According to r²SCAN, Au3Cr (Pm-3m, No. 221) (fixed CrIr3 cell) has a DOS near E_F (about ±0.2 eV) of 0.358 states/eV per atom, an avg. Fermi velocity v_F of 5.264 10⁵ m/s, a spin polarization ratio near the Fermi energy of -14.16 % and a maximum site-projected spin moment of 3.855 μ_B.
According to r2SCAN+rVV10, CoMo3 (Immm) (+0.5% uniaxial strain along [001]) has a DOS near E_F (about ±0.2 eV) of 0.742 states/eV per atom, an avg. Fermi velocity v_F of 4.584 10⁵ m/s, a spin polarization ratio near the Fermi energy of 6.80 %, a maximum site-projected spin moment of 1.850 μ_B, a strain energy E_s of 0.240 meV per atom and a σ (uniaxial, tension positive) of 1.226 GPa.
According to HSE12, β-lithium aluminide ((110) in-plane biaxial strain of +2.25%) (remark: doubtful: the k-mesh, or the interpolation on it, may be too coarse) has a DOS near E_F (about ±0.2 eV) of 0.109 states/eV per atom.
According to HSE, BiIn4Sb3 (I4mm, No. 107) (under 2 GPa) has a DOS near E_F (about ±0.2 eV) of 0.198 states/eV per atom.